1. MnFeCuGe2 (Pmma, No. 51): DFT (r2SCAN) ρλ along the worst axis 22.3 ×10⁻¹⁶ Ω m², current spin polarization 63 %
2. CaTiTeO6 (P-31c, No. 163): DFT (r2SCAN) shear modulus 54.0 GPa, Young's modulus 139 GPa, Poisson ratio 0.29, mass density 4.48 g/cc, K 99.5 GPa, universal anisotropy 0.92